At the LAK on r²SCAN geometries level, an O atom (bonded to 2 Ga and 1 Zn at 1.82 to 2.12 Å) in amorphous ternary oxide containing gallium and zinc in a mole ratio of 5 to 1 (sample 1, generated by quenching, no defect introduced) (remark: such values missed their lab check; a learned potential made the glass) shows a ¹⁷O C_Q of 4.94 MHz.
At the r²SCAN with semicore states level, an O atom (bonded to 1 In, 1 Ga and 1 Zn at 1.79 to 2.14 Å) in a-InGaZnO4 (low density, 5.53 g/cc) (sample 8, generated by quenching, no defect introduced) (remark: such values missed their lab check; a learned potential made the glass) shows a ¹⁷O C_Q of 5.41 MHz.
According to LAK on r²SCAN geometries, an O atom (bonded to 1 In, 1 Ga and 1 Zn; 3.27 Å from the defect) at an O vacancy holding two H (charge +2; as one H on metal and a hydroxyl; the missing O was bonded to 2 In and 1 Zn; nearest metals In at 1.9 Å, Zn at 2.3 Å, In at 2.6 Å, Ga at 2.9 Å and Ga at 3.3 Å) in a-InGaZnO (In:Ga:Zn = 3:2:1) (remark: such values missed their lab check; a learned potential made the glass) has a ¹⁷O C_Q of 5.69 MHz.
At the LAK on r²SCAN geometries level, an O atom (bonded to 4 Zn at 1.92 to 2.00 Å) in amorphous In-Ga-Zn oxide (In:Ga:Zn = 2:1:3) (defect-free, quenched sample 2) (remark: such values missed their lab check; a learned potential made the glass) shows a ¹⁷O C_Q of 2.00 MHz.